According to PBE, the (101) facet of Mg2Zn (I4/mmm, no. 139) (9.3 Å thick film) has a γ_surf of 0.83 J m-2. At the PET-OMAD-S (machine-learned potential) level, the (010) surface of YSc4N5 (Immm) (4.6 Å film) shows a γ_surf of 1.19 J m-2. According to LDA, the (11-20) surface of CdMgSSe (R3m) (4.2 Å film) (remark: doubtful: it includes the strain energy of another functional's geometry) has a γ_surf of 0.48 J m-2. At the RPBE level, the (110) facet of B1 ScN (6.4 Å thick film) (remark: doubtful: it includes the strain energy of another functional's geometry) shows a γ_surf of 2.27 J m-2. According to PBE, the (100) surface of TaNbAsP (Imm2) (8.4 Å film) (remark: doubtful: it includes the strain energy of another functional's geometry) has a γ_surf of 2.41 J m-2. At the PW91 level, the (001) facet of LiAlO2 (P41212, no. 92) (7.9 Å thick film) (remark: doubtful: it includes the strain energy of another functional's geometry) shows a γ_surf of 1.75 J m-2. According to optB86b-vdW, the (100) facet of Co2ZrSi2 (I4/mmm, no. 139) (7.4 Å thick film) (remark: doubtful: it includes the strain energy of another functional's geometry) has a γ_surf of 2.91 J m-2. According to r²SCAN, the (0001) surface of Fe3Sn (P63/mmc) (6.4 Å film) (remark: doubtful: it includes the strain energy of another functional's geometry) has a γ_surf of 1.46 J m-2. At the r²SCAN level, the (110) surface of PtNiZn2 (Pmmm) (6.4 Å film) (remark: doubtful: it includes the strain energy of another functional's geometry) shows a γ_surf of 1.53 J m-2. At the LDA level, the (001) facet of AgCu2Sn (Cmcm, no. 63) (4.4 Å thick film) (remark: doubtful: it includes the strain energy of another functional's geometry) shows a γ_surf of 1.10 J m-2. At the PBEsol level, the (11-20) facet of InGaN2 (R3m, no. 160) (10.1 Å thick film) shows a γ_surf of 1.42 J m-2. At the PBEsol level, the (10-10) surface of WN (P63mc) (10.0 Å film) shows a γ_surf of 1.37 J m-2. At the PET-OMat-S (machine-learned potential) level, the (10-10) facet of FeCo2Si6 (P-3m1, no. 164) (6.5 Å thick film) shows a γ_surf of 1.68 J m-2. According to PET-OMat-S (machine-learned potential), the (100) surface of HfTi3 (Imm2) (9.0 Å film) has a γ_surf of 1.76 J m-2. According to PET-MAD-S 1.6 (machine-learned potential), the (001) facet of FeB-type TiSi (5.0 Å thick film) has a γ_surf of 2.52 J m-2. According to SevenNet-0 (machine-learned potential), the (100) facet of Sr2CuO3 (Immm, no. 71) (3.6 Å thick film) has a γ_surf of 0.73 J m-2. According to SevenNet-0 (machine-learned potential), the (0001) facet of Hg3Li (P63/mmc, no. 194) (4.8 Å thick film) has a γ_surf of 0.16 J m-2. According to SevenNet-l3i5 (machine-learned potential), the (11-20) surface of HgZnSeTe (P3m1) (8.6 Å film) has a γ_surf of 0.13 J m-2. According to r²SCAN, the (001) surface of monoclinic HfO2 (P21/c) (13.1 Å film) has a γ_surf of 1.72 J m-2. According to PBE+D3(BJ), the (10-10) facet of MgZn5O6 (P31m, no. 157) (14.8 Å thick film) (remark: doubtful: it includes the strain energy of another functional's geometry) has a γ_surf of 1.20 J m-2. At the PBEsol level, the (010) surface of HfRuTiN3 (Imm2) (8.3 Å film) shows a γ_surf of 1.41 J m-2. According to PBE, the (001) facet of V2WGe6 (C222, no. 21) (13.3 Å thick film) has a γ_surf of 1.33 J m-2. According to RPBE+D3, the (0001) facet of α-quartz SiO2 (P3221, no. 154) (5.5 Å thick film) (remark: doubtful: it includes the strain energy of another functional's geometry) has a γ_surf of 2.22 J m-2. Measurements on SiO2 (quartz, P3121) find a mean surface energy of 0.78 J/m² (powder). According to EAM (force field), the (100) surface of TiW (Cmmm) (4.7 Å film) has a γ_surf of 2.26 J m-2.